Within HSE06, P replacing O (PO) in tetragonal CuO in P42/mmc, no. 131 (x_P = 12.5%) is found to have a DOS near E_F (about ±0.4 eV) of 0.322 states/eV per atom.
Within PBEsol, CrRh7 in Fm-3m is found to have a DOS near E_F (about ±0.4 eV) of 1.147 states/eV per atom, a spin polarization ratio near the Fermi energy of 15.33 % and a highest spin magnetic moment among all atomic sites of 2.175 μB.
Within HSE06, Ge replacing Ga (GeGa) (6-fold site) in hexagonal Ga2O3 in P63/mmc, no. 194 (1 in every 16 substituted) is found to have a calculated widest band gap in the vicinity of the Fermi level of 3.384 eV and a calculated energy gap between occupied and unoccupied states of 0.000 eV. In the lab, undoped Ga2O3 (β, monoclinic) shows a band gap of 4.8 eV (approximate).
Within r2SCAN+SOC, the (100) face of monoclinic Sr2GaSbP in P21/m, no. 11 (13.9 Å slab) is found to have an E_vac − E_F of 2.87 eV.
Within PBEsol, the (11-20) face of trigonal Ir2BiO6 in P-31m, no. 162 (5.3 Å slab) (remark: not the ground state; doubtful) is found to have an E_vac − E_F of 5.61 eV.
Within LDA, the (100) face of tetragonal Ta8Pd in I4/mmm, no. 139 (19.3 Å slab) is found to have an E_vac − E_F of 3.51 eV.
The (110) face of orthorhombic Pb2SeTe in Pmn21, no. 31 (12.6 Å slab) was studied in HSE06, where its surface energy equals 0.28 J/m^2.
Within r2SCAN, the (110) face of cubic Ta3V in Fm-3m, no. 225 (6.8 Å slab) is found to have a DOS near E_F (about ±0.2 eV) of 1.367 states/eV per atom.
Within HSE06, hexagonal Sc3Pt2Ga3 in P-62m, no. 189 (remark: doubtful: it includes the strain energy of another functional's geometry) is found to have a formation energy of -1.01 eV/atom.
Within PBEsol, B substituting for Te in rock-salt GaTe in Fm-3m (12.5% B) is found to have a DOS near E_F (about ±0.4 eV) of 0.308 states/eV per atom.
Within r2SCAN, Bi replacing Sb (BiSb) in cubic Y3Cu3Sb4 in I-43d, no. 220 (1 in every 16 substituted) is found to have a ΔE_sub of 0.59 eV.
A slab cut parallel to the (001) plane of CaPd2Sn (thickness: approx. 11 Å, indexing: ordered cell) was studied in WC, where its E_vac − E_F equals 2.93 eV.
Cd replacing Sb (CdSb) in hexagonal Hf4AlC2Sb in P-6m2, no. 187 (1 in every 4 substituted) was studied in r2SCAN, where its DOS near E_F (about ±0.4 eV) equals 0.306 states/eV per atom.
Within PBEsol+D3, monoclinic Lu2Si2O7 in P21/c, no. 14 (remark: doubtful: it includes the strain energy of another functional's geometry) is found to have a formation energy of -3.31 eV/atom.
The (010) face of orthorhombic MgMnZn6 in Amm2, no. 38 (8.3 Å slab) was studied in r2SCAN (remark: doubtful: it includes the strain energy of another functional's geometry), where its surface energy equals 1.03 J/m^2.
The (100) face of tetragonal Na2SrCoO4 in I-4, no. 82 (11.4 Å slab) was studied in PBEsol, where its net spin moment equals 0.38 μB/atom.